DFT results

According to r²SCAN with HSE06 band edges, Cl on S's site in AgBiSCl2 (Cmcm) (in the growth that favours it most) (remark: further charges may be stable) has a formation energy (E_F = E_g/2) of 0.22 eV. At the r²SCAN+rVV10 with HSE06 band edges level, the H interstitial in Cu2HgSiTe3Se (Cm) shows a (−1/+1) transition level above the valence band of 0.38 eV and a (−1/+1) transition level below the conduction band of 0.33 eV. At the r²SCAN+rVV10 level, CsAlBr4 (100) (Pnma) (outermost layer Br, subsurface Cs) shows a calculated surface bandgap E_g of 4.82 eV. According to DFT (r2SCAN), A-site-ordered perovskite SrCu3Ru4O12 (211) (outermost layer O, subsurface O) has an averaged surface energy E_surf of 1.53 J/m² and a mean direction-averaged surface stress (tensile positive) of 0.7 N/m. According to r²SCAN+rVV10, the (10-1) surface of Se2O5 (P21/c) (ending in half a plane of O over O, O, SeO, half a plane of O and Se) has an O surface-atom displacement along the outward normal, referenced to the slab center of -0.12 Å. According to r²SCAN with HSE06 band edges, interstitial H in Ag3Cu3P2S8 (P1) (in the growth that favours it most) has a charge-state +1 formation energy (E_F at the VB maximum) of 0.67 eV, a charge-state 0 formation energy (E_F at the VB maximum) of 2.27 eV and a charge-state -1 formation energy (E_F at the VB maximum) of 3.11 eV. According to DFT (r2SCAN), spinel Sn3N4 (100) (outermost layer a half-occupied layer of Sn, subsurface 2 N) has a Sn surface-atom displacement along the outward normal, referenced to the slab center of 0.11 Å. According to hybrid DFT (HSE06), CsBa2Cr2F11 (103) (I4/mmm) (outermost layer a half-occupied layer of F, subsurface 2 F, from the bulk band edges) has an electron affinity χ of 1.76 eV.